At the DFT-LDA level, a lead substitutional on titanium (Pb_{Ti}) in HfTi2N (Cmmm, No. 65) (1 in every 18 substituted) shows a density of states within about 0.4 eV of the Fermi energy of 0.628 states/eV per atom.